First-principles data

| compound | space group | theory | remark | enthalpy of mixing ΔH_mix from the Fm-3m end members TiRu2Si and TiOs2Si [meV per atom] |
|---|---|---|---|---|
| cubic Ti2OsRu3Si2 | Pn-3m, #224 | optB86b-vdW | doubtful: it includes the strain energy of another functional's geometry | 0.632 |
| cubic TiOsRuSi | F-43m, #216 | optB86b-vdW | doubtful: it includes the strain energy of another functional's geometry | -2.912 |